Simulation summary

Within DD-PBE0 on HSE06 geometries, a nitrogen–aluminum divacancy (Vac$_{N}$–Vac$_{Al}$) in wurtzite aluminum nitride (charge +1, spin 1/2, about C1 symmetry, nucleus: Al with 4 N at 1.86 to 1.89 Å, 1.86 Å from the atom with the most spin) is found to have a ²⁷Al quadrupolar coupling constant of -3.02 MHz and a Voronoi spin population of the atom of 0.002 electrons.
A vacancy of Al in theta-Al2O3 [C2/m] (charge -1, spin 1, on the Al site with 4 O at a mean 1.77 Å, about C2h symmetry, nucleus: Al with 4 O at 1.75 to 1.80 Å, 4.33 Å from the atom with the most spin, mean of 4 alike) was studied in DD-PBE0 on HSE06 geometries, where its ²⁷Al quadrupolar coupling constant equals 5.63 MHz and its Voronoi spin population of the atom equals 0.000 electrons.